formula & symmetry & system & theory & remark & result \\
\hline
PbTeO3 & P41 & interstitial Pb & r²SCAN with HSE06 band edges & further charges may be stable & transition level above valence band (+4/+2) 1.08 eV; transition level below conduction band (+4/+2) 2.74 eV; transition level above valence band (+2/0) 2.85 eV; transition level below conduction band (+2/0) 0.97 eV; transition level above valence band (0/-1) 2.90 eV; transition level below conduction band (0/-1) 0.92 eV \\
α-MgSO$_4$ & - & hydrogen interstitial & DFT-HSE06 & - & transition level above valence band (+1/-1) 4.49 eV; transition level below conduction band (+1/-1) 3.30 eV \\